Calculated properties

We ran r2SCAN shifted to the HSE06 gap on PbCdS2 [R-3m] and found that its n∞ is 3.18, its high-frequency relative permittivity is 10.1, its refractive index at 589 nm is 3.71, its long-wavelength Δn is 0.128, its double refraction for 589 nm light is 0.209 and its direct absorption edge (α = 1 μm⁻¹) is 2.04 eV.
When Ba3SiAs4 [Pnma] is calculated with r2SCAN+rVV10 shifted to the HSE06 gap, the n∞ is 3.35, the high-frequency relative permittivity is 11.3, the refractive index at 589 nm is 4.20, the long-wavelength Δn is 0.423, the double refraction for 589 nm light is 0.901 and the direct absorption edge (α = 1 μm⁻¹) is 1.74 eV.
We ran r2SCAN+rVV10 shifted to the HSE06 gap on MgHgTe2 [C2/c] and found that its n∞ is 2.92, its high-frequency relative permittivity is 8.53, its refractive index at 589 nm is 3.48, its long-wavelength Δn is 0.512, its double refraction for 589 nm light is 0.940 and its direct absorption edge (α = 1 μm⁻¹) is 2.25 eV.
We ran r2SCAN shifted to the HSE06 gap on K5IO6 [C2/m] and found that its n∞ is 1.67, its high-frequency relative permittivity is 2.78, its refractive index at 589 nm is 1.69, its long-wavelength Δn is 0.011, its double refraction for 589 nm light is 0.013 and its Abbe number is 38.